Simulation summary

* ordered Sn0.4Ge0.6S0.4Se0.6 (R3m), P = 2 GPa: B1WC (remark: doubtful) calculated E_g (direct) 0.564 eV